Calculated properties

compound & space group & functional & bulk modulus [GPa] \\
\hline
monoclinic Ca5MgTe6 & C2/m & r²SCAN+rVV10 & 43 \\
CaNbO3 & Imma & DFT (r2SCAN) & 183 \\
tetragonal Mo4Cr3 & I4/mmm & DFT (r2SCAN) & 181 \\
YRh2CuB & P4/mmm & DFT (r2SCAN) & 172 \\
hexagonal Ti3NiIr2Al3 & P-62m & DFT (r2SCAN) & 184 \\
YPt2Zn3 & P6/mmm & DFT (r2SCAN) & 137 \\
tetragonal Ni5Pt4 & I4/mmm & DFT (r2SCAN) & 221 \\
orthorhombic Nb5Ru & Cmmm & DFT (r2SCAN) & 201 \\